orthorhombic AgCNS, +2% uniaxial strain along [001] by r²SCAN => me* 0.77 m_0